Calculated properties

| formula | space group | functional | volume per atom [Å3/atom] |
|---|---|---|---|
| hexagonal Zn2Pt3Sc3 | P6_3/mcm, no. 193 | r2SCAN | 17.9 |